Calculated properties

low-density a-InGaZnO$_4$ (ρ = 5.53 g/cm³), O atom (neighbours Ga at 1.88 Å (which has 4 O), Ga at 1.95 Å (4 O), Zn at 2.06 Å (4 O), Zn at 2.23 Å (5 O)), quenched sample no. 2, free of defects, convolved with a 1 eV broadening function, energies calibrated on the observed peak of ZnO by r2SCAN with half a core hole (remark: not checked against measurements; a learned potential made the glass) → O K-edge XAS peak cross-section (1st of 2 peaks) 1.90 Mb, absolute height of the 2nd of 2 peaks in the oxygen K-edge absorption spectrum 1.03 Mb